DFT results

Calculations on a neutral copper vacancy defect (VCu) in BaMgCu (P4/nmm) (24-atom cell, from the pure elements) with WC (remark: doubtful: it relaxed to a cell whose proportions differ from the given one's by over 8%) yield an energy of formation of 0.39 eV.